First-principles data

Calculations on an O atom (bonded to 2 Ga and 2 Zn at 1.84 to 2.33 Å) in amorphous InGaZnO4 (cooled at 270 K/ps) (defect-free, quenched sample 6) with r²SCAN (remark: such values missed their lab check; a learned potential made the glass) yield a ¹⁷O NMR quadrupolar coupling parameter C_Q of 2.97 MHz and an asymmetry parameter of the nuclear quadrupole interaction of 0.46.